HSE06 gives the P–P complex (P_Si–P_Si) in sinoite (Si2N2O) (charge -1, spin 1/2, about C1 symmetry, nucleus: O with 1 P at 1.62 Å and 1 Si at 1.64 Å, 1.62 Å from the atom with the most spin) (remark: this charge is never the stable one) a site-projected net spin of p character (PAW sphere) of 0.059 electrons. r2SCAN-D4//ωB97X-D3(BJ) predicts that the product complex of the gas-phase protolysis Rh(MeCp)(chd) + CH3CH2OH → Rh(CH3CH2O)(chd) + MeCpH (singlet; MeCpH: 1-methylcyclopentadiene, chd: 1,3-cyclohexadiene) (remark: not checked against measurements) has an enthalpy relative to the separated reactants at 298 K of 65.8 kJ/mol. rev-vdW-DF2 gives the reaction Pt(CH3)3(Cp)* + O* → Pt(CH3)3* + cyclo[CH(O)CHCHCHCH]* on Pt(111) (remark: this method puts whole depositions too far uphill) a ΔE_rxn (species adsorbed separately) of -2.23 eV. r2SCAN gives an O atom (bonded to 2 In and 1 Zn at 1.96 to 2.05 Å) in amorphous In-Ga-Zn oxide (In:Ga:Zn = 4:1:1) (defect-free, quenched sample 5) (remark: such values missed their lab check; a learned potential made the glass) a nuclear quadrupole coupling constant C_Q of ¹⁷O of 4.72 MHz and a η_Q of 0.69. G0W0@ωB97X-D3(BJ)//ωB97X-D3(BJ) gives gaseous MoCp(CO)(NO) (name: carbonyl(cyclopentadienyl)(nitrosyl)molybdenum) (remark: not checked against measurements) an ionisation energy of occupied level 7, counted from the highest, degenerate levels grouped of 14.3 eV, an ionisation energy of occupied level 8, counted from the highest, degenerate levels grouped of 14.7 eV, an ionisation energy of occupied level 9, counted from the highest, degenerate levels grouped of 14.8 eV, an ionisation energy of occupied level 10, counted from the highest, degenerate levels grouped of 15.0 eV, an ionisation energy of occupied level 11, counted from the highest, degenerate levels grouped of 15.8 eV and an ionisation energy of occupied level 12, counted from the highest, degenerate levels grouped of 18.0 eV. DD-PBE0 on HSE06 geometries predicts that Zr-site Au in monoclinic ZrO2 (charge 0, spin 1/2, about C1 symmetry, nucleus: O with 1 Au at 1.98 Å and 2 Zr at 2.11 to 2.16 Å, 2.78 Å from the atom with the most spin) (remark: this charge is never the stable one) has an a_iso(¹⁷O) of -5.39 MHz, a ¹⁷O anisotropic HFCC A_aniso (A∥ = A_iso + 2A_aniso) of -3.43 MHz, an electric quadrupole interaction constant eQV_zz/h of O-17 of -7.28 MHz and an integrated spin magnetization in the atom's Voronoi volume of 0.018 electrons. r2SCAN on r2SCAN+rVV10 geometries gives a C atom (in C2H5OSb; bonded to 2 H, O and C) of the adsorbed product of the step O-H* + O-Sb(OEt)2* → (O)2Sb(OEt)* + EtOH (earlier: Sb(OEt)3 binds at O-H and loses OEt as EtOH) on SiO2 (amorphous, 4.1 surface OH per nm²) (coverage 0.69 per nm²) (remark: one small patch, and a learned potential made the glass; the surface is metastable, as it has a lower form; the product may have lower forms) a net Bader charge of the carbon atom in the ground state of 0.51 e. r2SCAN+rVV10 predicts that wurtzite GaN alloyed with Mg and Si at 8.33% and 8.33% of the cation sites, respectively ((0001) film at +2% biaxial strain, one quasi-random Ga40Mg4Si4N48 cell) (remark: not checked against measurements) has a longitudinal acoustic velocity along c (open circuit) of 8.00 km s⁻¹. r2SCAN gives the Mg–Ge complex (Mg_Al–Ge_Al) in sapphire (Al2O3) (charge 0) (remark: such values missed their lab check) an O 1s binding-energy shift from the defect-free crystal in the initial-state approximation (average of 3 atoms 1.5 Å from the defect center) of 0.22 eV, an initial-state ΔE_B(O 1s) w.r.t. perfect crystal (avg. of 3 atoms at r = 2.8 Å from defect center, lower-valued of 2 site types at this r) of -0.62 eV and an initial-state ΔE_B(O 1s) w.r.t. perfect crystal (avg. of 3 atoms at r = 2.8 Å from defect center, higher-valued of 2 site types at this r) of 0.69 eV. LAK on r2SCAN geometries predicts that Zn2SnO4 (P4122) doped to 3.1×10²¹ cm⁻³ with W on the Sn sublattice (25% of sites) (periodic array of neutral dopants, at the undoped r2SCAN lattice, no spin-orbit coupling) (remark: the same calculation in HSE06 missed its lab check; dopant states pin the Fermi level, so the carrier count is an estimate) has a Fermi energy measured from the top of the valence band of 2.763 eV and an upward shift of the absorption onset energy of 0.489 eV. ωB97M-V//ωB97X-D3(BJ) gives the gas-phase dissociation SbCl2(NHtBu)⁺ → SbCl(NHtBu) + Cl⁺ (remark: not checked against measurements; the ion is at best metastable) a fragmentation energy at 0 K of 8.10 eV. r2SCAN gives F-43m GaSb containing 2.7×10²⁰ cm⁻³ of Mg_Ga defects (1.56% of Ga sites) (periodic array of neutral dopants, at the undoped r2SCAN+rVV10 lattice) a mean normal strain (ε_xx + ε_yy + ε_zz)/3 on freeing the cell of 0.070 % and a doping-induced linear strain coefficient β (ε = βN) of 2.56 Å^3. TASK gives V_O–N complex near the a-Al2O3/a-InGaZnO4 interface (2.0 Å into the amorphous Al2O3 from interface 1) (remark: one site in one model; shallow levels aren't counted; the defect moves or rebonds away from this site; includes a wider rearrangement of the stack; a more oxidized form may be more stable) a q(E_F = E_VBM), a-InGaZnO4 of 5 e. rev-vdW-DF2 gives the band of the C-H stretch of CH bonded to two C and Co (5 modes per cell) at the reacting site after the step CoCp(CO)2 → Co(C5H5)(CO)* + CO* on bare (0001)-oriented Ru (1.0 nm² cell) (remark: the product may have lower forms) an avg. bond length (stretching bonds) of 1.089 Å. r2SCAN-D4//ωB97X-D3(BJ) gives the Ta(NH2)2Br3···NH3 precursor complex on the gas-phase protolysis pathway to Ta(NH2)3Br2 + HBr (singlet) (remark: not checked against measurements) an enthalpy relative to the separated reactants at 298 K of -100.5 kJ/mol. r2SCAN + T-matrix and Boltzmann transport predicts that W in an interstitial position in cubic BAs (neutral) (remark: this method missed its lab check; rough, as a distortion around the defect is nearly unstable) has a k_L (300 K, defect conc. 1e17 cm⁻³) of 1380 W/mK, a phonon thermal conductivity at 300 K and a defect density of 1 × 10¹⁸ cm⁻³ of 948 W/mK, a κ_lat(300 K) at a defect concentration of 1×10¹⁹ cm⁻³ of 290 W/mK and a lattice thermal conductivity (LTC) with 1 × 10^20 defects/cm^3 at T = 300 K of 72.4 W/mK. PBE0-D3(BJ)/SMD//B3LYP-D4 predicts that the aqueous oxidation of the Si-P bond of Si(OH)3-PH2 (a cluster model of phosphorus-doped silicon) by peracetic acid (3 further explicit waters, etchant at 1 mol/L, multistep oxidation) (remark: this method missed its lab check) has a Gibbs free energy of the reactant complex relative to the separated reactants at 25 °C of 16.5 kJ/mol, a Gibbs energy of the first transition state relative to the separated reactants (P-O forms, O-O breaks and H transfer, 25 °C) of 67.9 kJ/mol, a Gibbs energy of the first intermediate relative to the separated reactants (with the bond whole after the oxidant has split, 25 °C) of -318.3 kJ/mol, a G_rel(TS2) at 25 °C (Si–O bond making, isolated reactants = 0) of -283.0 kJ/mol, a Gibbs energy of the second intermediate relative to the separated reactants (adduct after the oxidant has split, 25 °C) of -300.1 kJ/mol and a relative free energy of the product complex (PC) at 25 °C, with the sum of the isolated reactants set to zero of -401.3 kJ/mol. r2SCAN gives a Si dangling bond with three C back bonds near the interface of SiO2 on 4H-SiC{0001} polar faces (0.8 Å into the 4H-SiC from interface 1, the Si face, (0001), of 4H-SiC against SiO2, total charge 0, reaction: Si-H + H′2 → Si-H′ + HH′) (remark: one path at one site in one model; an end point may not be fully relaxed; the products have a lower arrangement; the same calculation in HSE06 missed its lab check) an activation energy for the reverse reaction, E_a,r of 2.65 eV. optB88-vdW//rev-vdW-DF2 predicts that the reaction SiCl* + H* → HCl* + Si* on Si-terminated tetragonal WSi2(112) precovered with 14.5 O per nm² (1.24 nm² cell) (remark: the same calculation in rev-vdW-DF2 missed its lab check on clean surfaces' barriers; the surface itself rearranges; the layer rearranges into a higher form than its reference, and a lower one may exist; the layer rearranges into a lower form than its reference; the layer has a lower arrangement that the search missed; the barrier may be too high, as the path starts above the reactants' lowest state; may include a further rebuilding of the surface) has an activation energy E_a (reference: reactants adsorbed separately) of 2.21 eV. r2SCAN+rVV10 predicts that TaCl5 on fluorinated cubic bixbyite In2O3(111) with F_br at 3.4 nm⁻² (coverage 0.56 per nm², intact) (remark: a bond of the surface opens) has a substrate deformation energy E_def,sub of 1.96 eV, a deformation energy of the adsorbate of 1.66 eV, a ΔE_int of the deformed adsorbate and slab of -5.89 eV, a dispersion component of the adsorption energy from the nonlocal correlation functional of -0.63 eV, a change in zero-point energy upon adsorption of 0.03 eV and an ω_max of the adsorbate (harmonic) of 377 cm^-1. r2SCAN on HSE06 geometries gives F on O's site next to La on Hf's site in HfO2 [Pca21] (charge -1, spin 1/2, on the O site with 3 Hf at a mean 2.10 Å, about C1 symmetry, nucleus: La with 7 O at 2.20 to 2.77 Å and 1 F at 2.47 Å, part of the defect, 3.82 Å from the atom with the most spin) (remark: this charge is never the stable one; the electron may be partly the host's own) an integrated spin magnetization in the atom's Voronoi volume of 0.004 electrons. DD-r2SCAN gives Cd on Ga's site next to Ge on Ga's site in wurtzite GaN [P63mc] (in its lowest form at each charge) (remark: not checked against measurements) a V_rel (q = 0) of 7.1 Å^3, a slope of the defect formation energy versus biaxial strain in the (001) plane (tensile positive) for charge state 0 of -147 meV/%, a lowest slope of formation energy vs. tensile strain among defect orientations, uniaxial stress along [100], charge 0 of -58 meV/% and a maximum ∂E_form/∂ε over orientations, uniaxial tension along [100] with lateral relaxation, charge state 0 of -44 meV/%. ωB97M-V/C-PCM//B3LYP-D4 gives Si-O scission by HF2⁻(aq) in SiF3-OTi(OH)3 (Ti silicate cluster) (3 further explicit waters, etchant at 1 mol/L, an alternative to the lowest path found, associative path) (remark: this method missed its lab check; the metal has fewer neighbors than in many solids, so may react far more easily than its film; the metal may hold too few waters; forms with a further bridge, which can be much lower, were left out) a largest free energy barrier at 25 °C measured from the reactants or any preceding minimum of 65.5 kJ/mol. r2SCAN predicts that (110) cleavage of CuZn [Pm-3m, no. 221] (remark: this method missed its lab check; leaves out plastic flow and lattice trapping) has an ideally brittle (Griffith) mode I toughness, minimised over crack front orientation of 0.482 MPa m^0.5 and a highest mode-I Griffith critical stress intensity K_G among all crack-front directions of 0.709 MPa m^0.5. DD-r2SCAN predicts that the F–C complex (F_i–C_i) in Si (net spin 1 μB at charge 0 and 0 μB at charge -1) (remark: such values missed their lab check) has a free-to-bound emission linewidth at 0 K (electron capture in charge state 0) of 0.14 eV and an emission linewidth at 0 K for hole capture by the -1 charge state of 0.14 eV. RPBE//rev-vdW-DF2 gives the bond scission of adsorbed CCCH2O that gives CH2CC* and O* on iridium (100) (remark: not checked against measurements) a ΔE_rxn (species adsorbed separately) of -0.59 eV. rev-vdW-DF2 predicts that Ti(N(CH3)2)4* ⟶ Ti(N(CH3)2)3* + N(CH3)2* over Si/Ti-terminated Ti5Si3(0001) (remark: this method missed its lab check; the program warned about an electronic state) has a forward activation barrier from the adsorbed reactant of 0.66 eV and an E_TS relative to the gas-phase reactant of -2.63 eV. r2SCAN gives an O atom (bonded to 2 Ga and 2 Zn at 1.89 to 2.49 Å) in amorphous gallium zinc oxide with an atomic Ga:Zn ratio of 2:1 (defect-free, quenched sample 7) (remark: such values missed their lab check; a learned potential made the glass) a nuclear quadrupole coupling constant C_Q of ¹⁷O of 3.66 MHz and a η_Q of 0.80. optB86b-vdW on r2SCAN geometries predicts that Fe solute in Ti [P63/mmc, no. 194] (remark: the same calculation in r2SCAN missed its lab check) has an equilibrium activation enthalpy of interstitial diffusion, with its most stable site as the zero of energy of 0.66 eV. LAK ΔSCF on r2SCAN geometries gives a metal with a share of the trapped electrons at an O vacancy (charge 0) in In-Ga-Zn oxide (amorphous, 3:1:2 metal atomic ratio) (remark: not checked against measurements; a learned potential made the glass; some sites include a lasting rearrangement of the glass) an average Ga 2p binding energy shift for 6 sites occupied by Ga, with respect to the Ga average in the defect-free film of -0.36 eV, a Ga 2p BE shift vs. the defect-free film's Ga mean (lowest of 6 Ga sites) of -0.58 eV, a maximum ΔE_B(Ga 2p) over 6 Ga-occupied sites, referenced to the mean for Ga in the defect-free film of -0.14 eV and a 1-standard-deviation spread of the Ga 2p XPS chemical shift over the 6 sites at which that atom is gallium of 0.20 eV. ωB97M-V/C-PCM//B3LYP-D4 predicts that the aqueous-phase conversion of H3PO4 and Ta(O)(OH)2(NHTa(O)(OH)2) to Ta(O)(OH)2(OP(O)(OH)2) and Ta(O)(OH)2(NH2) (undissociated molecules at 1 mol/L in pure water, no explicit solvent) (remark: checked against only a few measurements) has a reaction free energy at 25 °C of -46.8 kJ/mol. RPBE predicts that an O vacancy near the o-HfO2(100)/a-SiO2 interface (5.8 Å into the orthorhombic HfO2 from interface 1, total charge 0, reaction: among the atoms of the O vacancy + H2, a step that breaks Hf-H and forms Hf-H and Hf-H) (remark: one path at one site in one model; a more direct path may be much lower; a doubtful saddle; no saddle lies above both ends; not checked against measurements) has an E_TS relative to neutral site + H2(g) of -0.01 eV.